When Zr3N [Pnma, No. 62] is calculated with DFT (r2SCAN), the magnetic moment is 0.00 μB/atom.